DFT results

Q: What does r2SCAN+rVV10 with HSE06 band edges give for interstitial Cu in KCuS (space group Pnma)?
A: The number of unpaired electrons (q = +1) is 0.00, the number of unpaired electrons (q = 0) is 1 and the number of unpaired electrons (q = -1) is 0.00.

Task: estimate the r²SCAN result for a dilute Sn impurity in C15 LaNi₂ (space group Fd3̄m, no. 227) (remark: it replaces La).
Answer: E_sol at the solubility limit 1.49 eV, change in volume on solute incorporation -8.1 Å³ per solute atom and strongest solute–vacancy binding energy among neighboring sites 0.60 eV